Crystal; Symmetry; System; Functional; Remark; Result
Al2IrRh; P4/mmm; +2% isotropic strain within the (001) plane; DFT-LDA; -; lowest optical phonon at the zone centre (negative if imaginary) 120.2 cm⁻¹
Al5As2P2Sb; R3m; -; DFT (PBEsol); -; volume 23.1 Å³ per atom
HgZn5STe5; P3m1; -; PET-MAD-S 1.6 (machine-learned potential); -; energy of formation -0.54 eV per atom
AuHO2; -; atomically thin sheet; DFT (PBEsol); doubtful; electron affinity 5.13 eV
Cs2F6Pb; Fm-3m; -; PBE+D3(BJ); -; volume 22.7 Å³ per atom
ordered ZnS0.6Te0.4; R3m; -; Stillinger-Weber (force field); -; "shear modulus (Hill average) 36.99 GPa; Young's modulus (Hill average) 99.02 GPa; elastic constant C11 184.2 GPa; elastic constant C12 93.99 GPa; elastic constant C13 65.11 GPa; elastic constant C33 128.4 GPa"
TiSiC2; Cm; -; DFT (PBEsol); -; volume 11.6 Å³ per atom
Pb2HfZrO6; P4/mmm; -; DFT (PBE); -; volume 14.6 Å³ per atom
CdInO4Y; R3m; -; DFT (PBEsol); -; energy of formation -2.03 eV per atom
Bi2GeSb2Te7; P-3m1; uniaxial [11-20] strain of -1.5%; rev-vdW-DF2; doubtful: the gap is so narrow that the bands may be inverted; hole mass (harmonic mean over directions) 0.046 m_e
Al3AsP2; P3m1; -; GFN1-xTB (tight binding); -; volume 21.5 Å³ per atom
WMoN2; P-3m1; -; SCAN; doubtful: it includes the strain energy of another functional's geometry; energy relative to the P-6m2 order with 12% unlike pairs -3.101 meV/atom
CuF2; -; sheet, -1.2% biaxial strain in its plane; HSEsol; -; calculated band gap 4.69 eV
B2NP; R3m; -; DFT-LDA; -; "lattice constant a 2.876 Å; lattice constant c 14.34 Å; density 3.231 g/cm³; mean distance to the nearest neighbour 1.673 Å; shortest distance from B to its first shell of neighbours 1.564 Å; longest distance from B to its first shell of neighbours 1.950 Å"
ordered In0.5Ga0.5As; P3m1; +1.5% isotropic strain within the (11-20) plane; DFT-LDA; without LO-TO splitting; top optical phonon 243 cm⁻¹
C16 RhZr2; -; -0.75% isotropic strain within the (001) plane; LAK; -; density of states within about 0.2 eV of the Fermi level 1.202 states/eV per atom